Relaxed structures from a DFT study of N on O's site near the interface of amorphous HfO2 on amorphous InGaZn4O7

They can include metastable forms and reference structures, such as a clean host or a free molecule. Learned potentials proposed many of the starting structures, and made any amorphous part.

A periodic cell (Ga22Hf80In22NO313Zn88, net moment 1 μB), relaxed in HSE06:
526
Lattice="11 11 0 -11 11 0 0 0 26.5684" pbc="T T T"
O -6.588 8.634 0.065
O 4.379 8.636 0.131
O -0.042 7.119 0.547
O -0.055 18.12 0.53
O 2.955 6.489 0.636
O 2.968 17.486 0.64
In 1.463 2.537 0.865
O -4.204 8.978 0.883
O 6.771 8.978 0.896
O -1.276 9.497 0.888
In 1.469 13.52 0.861
O -1.287 20.511 0.866
Zn -3.652 7.108 1.099
Zn 0.164 10.793 1.055
Zn -3.658 18.112 1.096
Zn 0.131 21.819 1.054
O -4.827 5.555 1.314
Zn -8.124 8.398 1.35
O -9.103 10.015 1.311
O -4.831 16.557 1.32
Zn 2.846 8.381 1.412
Zn -5.088 12.81 1.428
Zn 5.888 12.804 1.418
O 1.284 4.497 1.475
O 1.851 9.971 1.535
O -5.818 10.991 1.493
O 5.15 10.99 1.516
O 1.306 15.491 1.466
In -3.001 10.52 1.559
In 7.976 10.518 1.559
Zn 4.415 17.02 1.942
O -0.141 1.592 2.039
Zn 4.411 6.032 1.951
O -0.133 12.596 2.025
Zn -7.668 11.091 2.119
Zn -0.824 7.919 2.186
Zn 3.314 11.076 2.182
Zn -0.835 18.917 2.167
O -3.179 12.439 2.284
O 7.809 12.436 2.295
Zn -5.443 9.185 2.453
Zn 5.537 9.167 2.474
O -8.381 12.876 2.481
O 2.622 12.882 2.489
O -5.601 14.234 2.608
O 5.378 14.25 2.578
O -2.116 4.121 2.702
Zn -4.094 4.375 2.706
O -2.11 15.127 2.693
Zn -4.091 15.383 2.707
Ga -1.709 2.361 2.781
O -2.569 7.242 2.782
O -6.754 7.849 2.799
O 4.237 7.827 2.848
Ga -1.698 13.368 2.766
O -2.569 18.246 2.78
Zn 1.474 5.19 3.222
Zn 1.479 16.191 3.218
O 3.455 5.448 3.619
O -3.946 9.963 3.561
O 7.05 9.957 3.563
O 3.459 16.472 3.621
Zn 0.982 1.862 3.733
O 0.108 6.51 3.671
Zn 0.984 12.861 3.732
In -7.269 14.224 3.741
In 3.733 14.232 3.744
O 0.111 17.511 3.662
O -0.738 9.17 3.93
O -0.72 20.176 3.909
O -7.029 10.579 3.978
O 3.984 10.582 4.027
In -1.967 5.704 4.132
In -1.964 16.705 4.128
O 1.727 3.545 4.442
Zn -2.792 8.661 4.406
Zn 8.211 8.662 4.404
Zn -5.23 11.223 4.388
Zn 5.783 11.226 4.394
O 1.73 14.553 4.439
O -1.045 1.88 4.513
Ga 3.662 7.099 4.549
O -1.04 12.881 4.501
Ga 3.693 18.145 4.494
O -3.926 4.887 4.627
O 2.195 8.346 4.614
O -3.918 15.881 4.631
O 2.205 19.353 4.602
Zn -0.864 10.943 4.726
Zn 10.135 10.941 4.727
Ga 0.403 7.95 4.787
Ga 0.41 18.949 4.778
O -6.002 13.076 5.045
O 5.012 13.089 5.04
O -9.721 11.316 5.103
O 1.276 11.311 5.105
Ga 2.734 10.037 5.186
Ga -8.257 10.05 5.173
Zn -4.653 14.37 5.497
Zn 6.357 14.378 5.509
O -2.733 7.195 5.672
O -5.944 7.423 5.673
O 5.05 7.404 5.699
O -2.732 18.195 5.665
Zn 1.026 4.679 5.934
O -0.976 4.958 5.866
Zn 1.012 15.666 5.938
O -0.984 15.952 5.862
Zn -1.445 3.061 6.108
Zn -4.489 6.156 6.088
O -2.094 10.441 6.127
O 8.899 10.434 6.12
Zn -1.451 14.055 6.1
Zn -4.485 17.149 6.089
O 2.325 6.062 6.35
O -4.983 10.863 6.373
O 6.013 10.862 6.382
O 2.279 17.04 6.406
O 0.061 7.933 6.583
O 0.05 18.937 6.569
Ga 1.184 1.349 6.664
Ga 1.184 12.339 6.667
O -3.243 13.43 6.745
O 7.76 13.431 6.748
Zn -5.645 9.001 6.771
Zn 5.354 8.995 6.769
Zn -6.335 12.303 6.778
Zn 4.667 12.311 6.771
O 0.445 2.985 6.936
O 3.314 9.532 6.893
O -7.658 9.578 6.875
O 0.438 13.971 6.936
O -5.647 15.521 6.901
O 5.354 15.534 6.905
Ga -3.32 11.521 6.952
Ga 7.681 11.52 6.952
In -1.549 6.567 7.328
In -1.552 17.567 7.321
Zn -0.831 9.565 7.369
O 2.852 12.142 7.422
O -8.154 12.161 7.429
Zn -0.829 20.568 7.366
Zn 3.695 5.29 7.504
Zn 3.685 16.282 7.505
Zn 1.954 7.611 7.595
Zn 1.904 18.564 7.632
O 0.132 0.277 7.727
O 0.144 11.263 7.736
O -3.372 5.534 8.002
O -3.374 16.535 7.995
O -4.665 8.346 8.369
O 6.34 8.349 8.37
In -4.422 14.666 8.429
In 6.576 14.671 8.436
Ga -8.332 10.451 8.469
Ga 2.664 10.45 8.48
O -5.752 13.025 8.505
O 5.248 13.028 8.503
Zn 0.643 3.891 8.732
O -0.327 5.574 8.738
Zn 0.643 14.888 8.729
O -0.321 16.579 8.73
O -1.614 8.389 8.756
O -3.301 11.261 8.758
O 7.701 11.263 8.757
O -1.608 19.391 8.753
O 1.475 20.065 8.836
O 2.607 4.141 8.925
O 3.505 6.886 8.881
O 1.481 9.062 8.859
O 2.607 15.13 8.933
O 3.5 17.885 8.892
Zn -7.678 13.349 9.215
Zn 3.326 13.343 9.221
Ga 0.256 0.916 9.457
Zn -6.37 8.352 9.487
Zn 4.633 8.354 9.485
Ga 0.258 11.913 9.462
In -4.261 6.463 9.626
O -6.804 10.249 9.605
O 4.198 10.25 9.607
Zn -5.259 11.54 9.624
Zn 5.743 11.541 9.623
In -4.263 17.462 9.62
O -0.302 2.585 9.821
In -3.301 9.344 9.809
In 7.704 9.344 9.804
O -8.948 11.752 9.842
O 2.055 11.759 9.847
O -0.304 13.583 9.818
O -5.639 15.895 10.041
O 5.364 15.893 10.044
In -0.066 8.933 10.29
In -0.06 19.941 10.29
O -0.873 10.864 10.397
O 10.124 10.868 10.393
Zn -2.742 12.354 10.437
Zn 8.261 12.354 10.437
O -3.629 14.123 10.403
O 7.373 14.122 10.407
In 3.314 5.502 10.467
Ga -0.729 5.921 10.47
In 3.318 16.496 10.469
Ga -0.727 16.925 10.463
O -2.573 6.116 10.889
O -4.936 7.988 10.873
O 6.065 7.986 10.871
O -2.572 17.118 10.88
O -6.919 13.084 11.043
O 4.088 13.078 11.048
O 0.51 7.126 11.081
O -4.093 10.983 11.096
O 6.91 10.981 11.095
O 0.518 18.128 11.066
Zn -5.426 14.345 11.368
Zn 5.579 14.341 11.371
O -2.071 8.864 11.49
In -7.666 10.977 11.537
In 3.335 10.973 11.541
O -2.069 19.863 11.486
Zn -2.576 4.266 11.643
Zn -2.575 15.268 11.635
O -0.578 4.554 11.717
O -0.577 15.556 11.708
Zn -0.232 2.626 11.78
Zn -0.235 13.627 11.776
O -9.401 9.8 11.929
O 1.602 9.803 11.942
O 2.305 4.6 12.087
O 3.71 6.912 12.074
O 2.304 15.594 12.083
O 3.714 17.906 12.079
Zn 2.052 7.952 12.172
Zn -1.577 10.614 12.246
Zn 9.415 10.613 12.242
Zn 2.056 18.95 12.165
O -1.918 12.596 12.295
O 9.082 12.596 12.297
Zn -8.246 13.668 12.404
Zn 2.755 13.664 12.401
Zn -2.702 18.386 12.548
Zn -2.697 7.386 12.555
Ga -5.835 7.946 12.591
Ga 5.165 7.945 12.584
O -6.285 9.736 12.588
O 4.715 9.734 12.592
Zn -4.626 10.781 12.946
Zn 6.372 10.78 12.944
O 1.027 1.836 12.973
O 1.025 12.83 12.967
Zn 0.552 5.448 13.08
Zn 0.557 16.443 13.074
O -5.854 15.01 13.172
O 5.148 15.007 13.171
O -4.453 7.024 13.43
O 6.543 7.027 13.428
O -7.272 11.94 13.455
O 3.722 11.933 13.459
O -2.82 4.095 13.567
Zn 3.481 5.105 13.632
O -2.823 15.097 13.557
Zn 3.486 16.104 13.621
Zn -9.957 10.861 13.684
Zn 1.05 10.853 13.695
O 1.395 7.115 13.783
O -4.456 12.615 13.785
O 6.541 12.612 13.785
O 1.394 18.112 13.772
O -1.446 6.653 13.888
O -0.796 9.966 13.882
Ga -2.729 13.269 13.864
Ga 8.268 13.267 13.865
O -1.451 17.657 13.879
O -0.801 20.968 13.877
Zn -4.511 5.082 13.986
Zn -4.513 16.084 13.983
Zn -0.253 8.116 14.341
O -3.826 9.591 14.287
O 7.164 9.593 14.292
Zn -0.253 19.117 14.325
O 2.958 3.197 14.409
O 2.954 14.193 14.404
O -0.071 4.26 14.642
Zn -6.924 10.259 14.606
Zn 4.074 10.256 14.612
O -0.075 15.257 14.629
O -6.479 8.197 14.717
O 4.515 8.197 14.727
Hf -6.189 13.233 14.681
Hf 4.806 13.232 14.678
O -8.811 9.713 14.877
O 2.187 9.715 14.902
Hf 1.14 2.689 14.991
Hf 1.13 13.68 14.975
O -1.694 12.526 15.185
O 9.288 12.52 15.193
Hf -1.726 16.251 15.339
Hf -1.721 5.253 15.354
O 3.105 5.748 15.449
Hf 2.578 7.705 15.43
Hf -2.254 10.324 15.381
Hf 8.74 10.327 15.382
O 3.111 16.749 15.432
Hf 2.583 18.703 15.418
Hf -4.489 7.842 15.534
Hf 6.509 7.845 15.535
O -3.731 5.89 15.619
O -10.031 11.849 15.575
O 0.976 11.847 15.59
O -3.736 16.892 15.616
O -6.23 11.687 16.017
O 4.77 11.688 16.018
O -5.895 14.762 16.045
O 5.108 14.764 16.037
O -2.525 8.341 16.115
O 0.648 18.939 16.142
O -2.533 19.347 16.118
O -2.804 3.761 16.247
O 0.645 7.934 16.162
O -2.811 14.759 16.232
O -0.747 9.988 16.624
O 7.542 11.448 16.582
O -3.461 11.461 16.55
O -0.749 20.992 16.613
O 1.831 3.291 16.819
Hf -9.69 10.263 16.834
O 1.817 14.301 16.798
Hf 1.308 10.269 16.866
O -5.603 6.575 17.021
O 5.39 6.567 17.024
O -5.128 9.104 17.006
O 5.867 9.1 17.014
Hf 3.387 4.607 17.122
O -1.177 6.016 17.135
Hf 3.38 15.611 17.107
O -1.182 17.022 17.112
O -8.088 8.762 17.178
O 2.9 8.753 17.197
Hf -2.272 13.072 17.227
Hf 8.729 13.068 17.239
Hf -4.404 4.712 17.382
Hf -4.4 15.716 17.386
Hf -0.901 8.028 17.468
Hf -0.895 19.025 17.456
Hf -5.152 11.066 17.664
Hf 5.836 11.069 17.672
O -0.742 3.487 18.06
O -9.067 11.681 18.058
O 1.936 11.694 18.075
O -0.757 14.51 18.061
Hf -6.526 7.923 18.193
Hf 4.476 7.921 18.192
O -0.871 1.014 18.321
O 2.973 6.199 18.313
O -0.85 12.028 18.289
O -3.758 13.86 18.333
O 7.245 13.857 18.347
O 2.967 17.212 18.278
Hf 0.905 2.268 18.534
Hf 0.9 13.3 18.506
O -6.118 15.252 18.506
O 4.878 15.26 18.489
O 0.331 9.38 18.643
O 0.372 20.362 18.585
O -3.307 16.805 18.747
O -3.31 5.799 18.752
O -2.246 8.661 18.92
O -2.235 19.646 18.93
O -6.257 9.876 18.969
O 4.722 9.874 18.966
O -3.508 11.29 19.01
O 7.455 11.285 19.048
O 2.315 3.765 19.228
Hf -1.437 5.074 19.187
O -5.916 12.487 19.213
O 5.063 12.485 19.2
O 2.317 14.795 19.189
Hf -1.427 16.113 19.183
O 0.3 6.841 19.336
O 0.284 17.819 19.288
Hf -1.646 10.607 19.567
Hf 9.31 10.581 19.574
O -5.347 7.414 19.826
O 5.641 7.421 19.837
Hf 1.853 16.677 20.046
Hf 1.853 5.662 20.069
Hf -6.819 14.214 20.1
Hf 4.175 14.222 20.077
Hf -3.327 7.659 20.282
Hf 7.66 7.687 20.315
Hf -3.788 12.993 20.316
Hf 7.202 12.98 20.349
Hf 1.135 19.795 20.295
O -2.33 3.599 20.384
Hf 1.062 8.754 20.369
O -2.347 14.643 20.375
O 0.646 1.908 20.538
Hf 4.334 10.971 20.547
O 0.625 12.998 20.511
O 2.81 18.565 20.538
O 2.756 7.561 20.599
O -8.557 10.303 20.576
O 2.384 10.298 20.571
Hf -6.613 10.973 20.563
O -0.037 4.635 20.717
O -0.042 15.669 20.728
O -2.012 12.129 20.835
O -1.997 6.374 20.915
O 8.982 12.093 20.882
O -1.995 17.419 20.941
O -0.129 10.336 21.046
O -5.105 14.41 21.11
O 5.886 14.423 21.094
N -0.116 21.316 21.097
O 3.564 4.989 21.188
O -7.642 12.646 21.231
O 3.31 12.665 21.172
O 3.55 15.985 21.167
O -2.644 9.509 21.286
O 8.277 9.525 21.288
O -4.814 11.518 21.433
O 6.116 11.53 21.447
Hf -0.955 2.706 21.568
Hf -0.99 13.745 21.562
Hf -6.301 7.394 21.656
Hf 4.679 7.37 21.663
Hf 1.565 11.71 21.828
O -6.244 9.436 21.883
O 4.691 9.436 21.879
Hf -9.374 11.659 21.924
O 0.009 19.123 22.02
O -4.265 7.955 22.143
O -0.052 7.979 22.063
O 6.686 7.973 22.175
O 1.397 5.945 22.303
O 1.398 17.01 22.282
Hf -0.77 5.872 22.447
Hf -0.749 16.893 22.455
O -5.292 5.888 22.643
O 5.718 5.877 22.65
Hf -4.355 10.016 22.685
Hf 6.539 10.035 22.719
O -3.139 13.544 22.659
O 7.804 13.528 22.664
Hf -1.095 9.857 22.851
Hf 9.804 9.95 22.881
O -0.157 12.175 22.941
O -0.162 1.154 22.969
O 1.729 3.278 22.983
O 1.585 9.733 23.007
O 1.73 14.304 22.989
Hf -4.459 15.075 22.966
Hf 6.521 15.079 22.958
Hf 2.955 4.695 23.14
O -9.166 9.773 23.099
Hf 2.957 15.722 23.121
O -0.712 3.933 23.183
O -0.709 14.97 23.182
O 3.552 7.295 23.35
O 3.549 18.293 23.345
O -2.732 5.496 23.41
O -2.739 16.505 23.433
Hf 1.522 7.708 23.466
O -2.696 10.894 23.545
Hf 1.533 18.785 23.459
O 8.204 10.92 23.573
O -6.383 14.499 23.638
O 4.604 14.5 23.627
O -2.164 8.282 23.792
O 2.351 12.008 23.771
O -2.198 19.314 23.797
O -8.685 12.051 23.878
Hf -3.879 7.079 24.093
Hf -3.899 18.083 24.1
O -5.259 11.63 24.246
O 5.687 11.602 24.247
O -0.06 17.753 24.422
Hf 0.544 2.469 24.505
O -0.046 6.724 24.475
O -4.904 8.911 24.469
O 6.009 8.892 24.504
Hf 0.538 13.489 24.492
Hf -3.236 12.515 24.628
Hf 7.713 12.545 24.664
O -0.186 20.668 24.693
O 2.449 5.713 24.845
O -0.227 9.677 24.754
Hf 4.039 12.902 24.849
Zn -1.864 4.145 24.878
Hf -6.939 12.921 24.874
Zn -1.87 15.161 24.881
O 2.462 16.673 24.858
Hf 1.823 10.451 24.989
O -3.827 14.582 24.955
O 7.17 14.609 24.954
O -1.484 2.106 25.093
Hf -9.124 10.439 25.1
O -1.456 13.132 25.095
O -5.399 6.134 25.247
O 5.593 6.138 25.262
O 2.148 8.437 25.271
O 2.118 19.384 25.318
Hf -7.095 7.16 25.442
Hf 3.908 7.191 25.456
O 2.401 2.954 25.629
Hf -1.15 8.099 25.647
O 2.382 13.905 25.614
Hf -1.146 19.109 25.618
O -0.025 4.116 25.734
O -0.017 15.139 25.722
O 3.637 11.045 25.764
O -7.297 11.057 25.766
O -2.802 6.988 25.904
O -2.799 18.006 25.905
Hf -5.404 10.204 26.025
O 0.798 0.917 26.07
Hf 5.535 10.205 26.058
O 0.806 11.89 26.051
O -3.682 11.392 26.297
O 7.258 11.408 26.318
Zn -5.089 15.42 26.255
Zn 5.902 15.418 26.256
Hf 1.091 5.643 26.394
O -5.89 13.633 26.395
O 5.114 13.615 26.36
Hf 1.1 16.649 26.399
